{"formula": "CsLi2ScI6", "sg": "R-3", "xc": "r²SCAN + spin-orbit coupling", "valence spin splitting [meV]": 0.00, "valence spin splitting coefficient α [eV Å]": 0.00, "conduction spin splitting [meV]": 0.00, "conduction spin splitting coefficient α [eV Å]": 0.00}
{"formula": "C14H10Br2CoN2S2", "sg": "P2/c", "xc": "r²SCAN+rVV10", "formation energy [eV per atom]": -0.1}
{"formula": "TiRh₂Zn", "sg": "Fm-3m", "xc": "DFT (r2SCAN)", "mean Bader basin volume (Ti) [Å³]": 9.0, "mean Bader basin volume (Rh) [Å³]": 17.6, "mean Bader basin volume (Zn) [Å³]": 11.1}
{"formula": "Hf₂GaN", "sg": "R3m", "xc": "DFT (r2SCAN)", "bulk modulus [GPa]": 168}
{"formula": "Ti₂MnIr₂AuGa₂", "sg": "Pmm2", "xc": "DFT (r2SCAN)", "elastic constant (C11) [GPa]": 234, "elastic constant (C12) [GPa]": 143, "elastic constant (C13) [GPa]": 165, "elastic constant (C22) [GPa]": 230, "elastic constant (C23) [GPa]": 94.0, "elastic constant (C33) [GPa]": 196}
{"formula": "NaCu₃Ru₄O₁₂", "sg": "Im-3", "xc": "r²SCAN+U", "formation energy [eV per atom]": -1.2}
{"formula": "Rb₂Co₃Se₄", "sg": "Fmmm", "xc": "r²SCAN+rVV10 shifted to the HSE06 gap", "calculated onset above band gap [eV]": 0.45, "onset of direct absorption at 10 per μm [eV]": 2.78, "direct absorption at 589 nm [per μm]": 0.00, "efficiency of an ideal solar cell 0.5 μm thick by direct absorption [%]": 10.7}
{"formula": "Zn2GeS4", "sg": "I-42m", "xc": "DFT (r2SCAN)", "hydrostatic bulk modulus [GPa]": 47.1}
{"formula": "La2Ir3Ge5", "sg": "Ibam", "xc": "DFT (r2SCAN)", "field gradient Vzz (La) [×10²¹ V/m²]": -3.38, "field gradient's asymmetry (La)": 0.88, "quadrupole coupling size (La) [MHz]": 16.8, "highest NQR line (La) [MHz]": 3.31}
{"formula": "V₂NiPt₆", "sg": "Fmmm", "xc": "DFT (r2SCAN)", "quadrupole coupling size (Ni) [MHz]": 4.55, "highest NQR line (Ni) [MHz]": 2.37}
{"formula": "Ca2BiS", "sg": "R-3m", "xc": "r²SCAN+rVV10", "volume [Å³ per atom]": 27}
{"formula": "BaPd₃Sn₂", "sg": "P6/mmm", "xc": "DFT (r2SCAN)", "resistivity times mean free path along worst axis [×10⁻¹⁶ Ω m²]": 20.1}